At the r²SCAN+rVV10 with HSE06 band edges level, the SmRh (110) [Pm-3m]/zinc telluride (110) [F-43m] interface (remark: this method failed a lab check: a barrier's change between two metals on one substrate; 4f levels left out) shows a φ_Bn of 0.83 eV and a φ_Bp of 1.21 eV.
According to a dielectric-dependent hybrid + spin-orbit coupling, a lanthanum scandate/potassium tantalate heterostructure on a (001) La0.5Bi0.5ScO3 substrate (remark: this method failed a lab check: barrier for electrons) has a conduction band offset ΔE_c (positive if lower in LaScO3) of -2.484 eV.
According to r²SCAN+rVV10, the Pt2Ge (10-11) [P-62m]/antimony selenide (100) [Pnma] interface (remark: this method failed a lab check: work of separation) has an ideal work of separation (W_sep) of 1.13 J/m^2.
At the r²SCAN with HSE06 band edges level, the largely disordered IrPb/hafnium oxide interface, with 4.5 interfacial O atoms per nm² (remark: a learned potential made the glass; doubtful) shows a φ_Bp of 2.924 eV.
According to r²SCAN+rVV10, the Ta3S2 (010) [Aem2]/barium hydride (100) [Pnma] interface (remark: this method failed a lab check: work of separation) has an ideal work of separation (W_sep) of 0.88 J/m^2.
At the r²SCAN with HSE06 band edges level, TaIr on α-Ga2O3(0001) (remark: this method failed its lab check) shows a φ_Bn of 0.38 eV and a φ_Bp of 4.25 eV.
According to r²SCAN+rVV10, the tantalum diboride (10-12) [P6/mmm]/calcium oxide (100) [Fm-3m] interface (remark: this method failed a lab check: work of separation) has an ideal work of separation (W_sep) of 1.34 J/m^2.
At the r²SCAN+rVV10 with HSE06 band edges level, P63/mmc Zr2N2S(0001) on C2/m As2Te3(001) shows a valence band offset ΔE_v (positive if lower in As2Te3) of -0.93 eV and a conduction band offset ΔE_c (positive if lower in As2Te3) of -0.17 eV.
According to a dielectric-dependent hybrid + spin-orbit coupling, a SrZr0.75Hf0.25O3/potassium tantalate heterostructure on a (001) SrZr0.75Hf0.25O3 substrate has a valence band offset ΔE_v (positive if lower in KTaO3) of -0.563 eV, a calculated energy gap of SrZr0.75Hf0.25O3 of 6.032 eV and a calculated energy gap of KTaO3 of 3.536 eV.
According to r²SCAN+rVV10, the palladium silicide (10-10) [P-62m]/gadolinium tantalate (11-1) [P2/c] interface (remark: this method failed a lab check: work of separation) has an ideal work of separation (W_sep) of 1.22 J/m^2.
According to r²SCAN+rVV10, the carbon (0001) [P6_3/mmc]/zirconium silicate (100) [I4_1/amd] interface (remark: this method failed a lab check: work of separation) has an ideal work of separation (W_sep) of 0.33 J/m^2.
According to r²SCAN+rVV10, C2/m TaSb2(20-1) on Fm-3m PbSe(110) (remark: this method failed a lab check: work of separation) has an ideal work of separation (W_sep) of 0.61 J/m^2.